Simulation summary

According to vdW-DF2, a (010)-oriented surface of MgCd5Te6 in Cm (6.9 Å film) has an EA of 4.25 eV. At the r²SCAN+D3(BJ)-ATM level, a bromine-on-oxygen substitution (Br(O)) (site 1 of 3) in Ag2BiO3 in Pnn2 (1 in 12) shows an energy of substitution of 0.30 eV. According to DFT (LDA), a (10-11)-oriented surface of MgIn6Sn2 in P-3m1 (8.2 Å film) (remark: doubtful) has an electronic DOS in a window of about ±0.2 eV centered on the Fermi energy of 0.422 states/eV per atom. At the DFT-r2SCAN level, AgCrP2S6 in P2/c (remark: not the ground state) shows a max. atomic spin moment ms of 2.889 Bohr magnetons. At the DFT-HSE06 level, a neutral nitrogen vacancy (V(N)) (next to 4 Ga) in In2Ga4N5As in P3 (36-atom cell, from the pure elements) (remark: doubtful: it includes the strain energy of another functional's geometry) shows an E_form of 3.59 eV. At the DFT-r2SCAN level, a phosphorus-on-sulfur substitution (P(S)) in Li6S2Se in C2/m (1 in 8) shows an energy of substitution of 3.58 eV. At the DFT-PBEsol level, UGeO4 in I41/a shows a max. atomic spin moment ms of 1.949 Bohr magnetons. At the WC level, a (110)-oriented surface of In2Ti2O7 in C2/m (5.2 Å film) shows an EA of 4.10 eV.